{"compound": "Ba2VSeS3", "space_group": "P21", "method": "HSE06", "largest spin moment on one atom [μB]": 1.028}